Computed values

* solid Au3(C5HF6N2)3 (C5HF6N2 has SMILES FC(F)(F)c1cc(C(F)(F)F)[n-]n1), molecular crystal, SG P-1, 2 f.u./primitive cell: rev-vdW-DF2 average gold–nitrogen bond length 2.006 Å, shortest non-bonded F...H distance between molecules 2.36 Å, shortest intermolecular fluorine–fluorine contact distance 2.64 Å, shortest non-bonded F...C distance between molecules 3.04 Å, shortest intermolecular gold–gold contact distance 3.89 Å